Task: estimate the r2SCAN result for Ni2In-type MnCoSi (space group P63/mmc).
Answer: width of the hyperbolic frequency range 0.00 eV and average interband ε₂ between 800 and 2500 nm 39

Q: What does r2SCAN give for SrRh2SnP (space group P4/nmm)?
A: The EFG V_zz (P) is -2.93 ×10²¹ V/m² and the EFG asymmetry parameter η at the P site is 0.00.